DFT results

Calculations on the (11-20) surface of HfMoN2 [P-6m2] (5.9 Å film) with PBEsol yield a mean nearest-neighbor separation of 2.063 angstrom, a slab thickness d between the centres of the outermost atoms of 4.523 angstrom and a shortest interatomic distance of 1.995 angstrom.
With PBE, we obtain for a (11-20)-oriented surface of trigonal Mg3SSeTe [P3m1, no. 156] (8.6 Å film) a mean nearest-neighbor separation of 2.515 angstrom, a slab thickness d between the centres of the outermost atoms of 7.423 angstrom and a shortest interatomic distance of 2.373 angstrom.
With PBE, we obtain for a (001)-oriented surface of monoclinic KFeSe2 [C2/c, no. 15] (10.4 Å film) (remark: not the ground state) a mean nearest-neighbor separation of 2.553 angstrom, a slab thickness d between the centres of the outermost atoms of 9.500 angstrom and a shortest interatomic distance of 2.205 angstrom.
With PBE, we obtain for a (100)-oriented surface of monoclinic Au9HgSn2 [C2, no. 5] (4.4 Å film) a mean nearest-neighbor separation of 2.734 angstrom, a slab thickness d between the centres of the outermost atoms of 3.023 angstrom and a shortest interatomic distance of 2.726 angstrom.